{"formula": "CeNiGe2", "sg": "Cmcm, orthorhombic", "xc": "r²SCAN", "Ce 5d projected DOS at the Fermi level (states/eV per Ce atom)": 0.51, "Ce 4f projected DOS at the Fermi level (states/eV per Ce atom)": 1.26, "Ni 3d projected DOS at the Fermi level (states/eV per Ni atom)": 0.47, "Ge 4s projected DOS at the Fermi level (states/eV per Ge atom)": 0.035, "Ge 4p projected DOS at the Fermi level (states/eV per Ge atom)": 0.23}
{"formula": "Sc2NiPtGa4", "sg": "Amm2", "xc": "r²SCAN", "Sc 3d projected DOS at the Fermi level (states/eV per Sc atom)": 0.62, "Ni 3d projected DOS at the Fermi level (states/eV per Ni atom)": 0.32, "Pt 5d projected DOS at the Fermi level (states/eV per Pt atom)": 0.16, "Ga 4s projected DOS at the Fermi level (states/eV per Ga atom)": 0.021, "Ga 4p projected DOS at the Fermi level (states/eV per Ga atom)": 0.22}
{"formula": "La7Ir5In6Ge3", "sg": "P-6, hexagonal", "xc": "r²SCAN", "Ge 4p projected DOS at the Fermi level (states/eV per Ge atom)": 0.61}
{"formula": "LiNpZrSe4", "sg": "Imma, orthorhombic", "xc": "r2SCAN+rVV10", "Np 6d projected DOS at the Fermi level (states/eV per Np atom)": 0.022, "Np 5f projected DOS at the Fermi level (states/eV per Np atom)": 0.32, "Zr 4d projected DOS at the Fermi level (states/eV per Zr atom)": 0.12, "Se 4p projected DOS at the Fermi level (states/eV per Se atom)": 0.023}
{"formula": "RbIn2UBr8", "sg": "P2/m, monoclinic", "xc": "r2SCAN+rVV10", "In 5s projected DOS at the Fermi level (states/eV per In atom)": 0.88, "In 5p projected DOS at the Fermi level (states/eV per In atom)": 0.073, "U 6d projected DOS at the Fermi level (states/eV per U atom)": 0.12, "U 5f projected DOS at the Fermi level (states/eV per U atom)": 0.45, "Br 4p projected DOS at the Fermi level (states/eV per Br atom)": 0.20}
{"formula": "SrMgInGe2", "sg": "I-4m2, tetragonal", "xc": "r²SCAN", "Sr 4d projected DOS at the Fermi level (states/eV per Sr atom)": 0.26, "In 5s projected DOS at the Fermi level (states/eV per In atom)": 0.070, "In 5p projected DOS at the Fermi level (states/eV per In atom)": 0.22, "Ge 4s projected DOS at the Fermi level (states/eV per Ge atom)": 0.070, "Ge 4p projected DOS at the Fermi level (states/eV per Ge atom)": 0.38}
{"formula": "Tl2Ga2Te3", "sg": "C2/m, monoclinic", "xc": "r2SCAN+rVV10", "Tl 6s projected DOS at the Fermi level (states/eV per Tl atom)": 0.002, "Tl 6p projected DOS at the Fermi level (states/eV per Tl atom)": 0.019, "Ga 4s projected DOS at the Fermi level (states/eV per Ga atom)": 0.009, "Ga 4p projected DOS at the Fermi level (states/eV per Ga atom)": 0.003, "Te 5s projected DOS at the Fermi level (states/eV per Te atom)": 0.001, "Te 5p projected DOS at the Fermi level (states/eV per Te atom)": 0.008}
{"formula": "TaFeRhZn", "sg": "F-43m", "xc": "r²SCAN", "Ta 5d projected DOS at the Fermi level (states/eV per Ta atom)": 0.31, "Fe 3d projected DOS at the Fermi level (states/eV per Fe atom)": 1.32, "Rh 4d projected DOS at the Fermi level (states/eV per Rh atom)": 0.37, "Zn 3d projected DOS at the Fermi level (states/eV per Zn atom)": 0.018}
{"formula": "NbFeSi", "sg": "Cmcm, orthorhombic", "xc": "r²SCAN", "Nb 4d projected DOS at the Fermi level (states/eV per Nb atom)": 0.66, "Fe 3d projected DOS at the Fermi level (states/eV per Fe atom)": 0.60, "Si 3p projected DOS at the Fermi level (states/eV per Si atom)": 0.085}
{"formula": "Ba3MgGa3", "sg": "P6_3/mmc, hexagonal", "xc": "r²SCAN", "Ba 5d projected DOS at the Fermi level (states/eV per Ba atom)": 0.49, "Ga 4s projected DOS at the Fermi level (states/eV per Ga atom)": 0.013, "Ga 4p projected DOS at the Fermi level (states/eV per Ga atom)": 0.43}
{"formula": "Ti7P2S2", "sg": "Imm2, orthorhombic", "xc": "r²SCAN", "Ti 3d projected DOS at the Fermi level (states/eV per Ti atom)": 0.75, "P 3p projected DOS at the Fermi level (states/eV per P atom)": 0.063, "S 3p projected DOS at the Fermi level (states/eV per S atom)": 0.035}
{"formula": "Ba3CaAu", "sg": "Pm-3m", "xc": "r²SCAN", "Ba 5d projected DOS at the Fermi level (states/eV per Ba atom)": 0.73, "Ca 3d projected DOS at the Fermi level (states/eV per Ca atom)": 0.50, "Au 5d projected DOS at the Fermi level (states/eV per Au atom)": 0.025}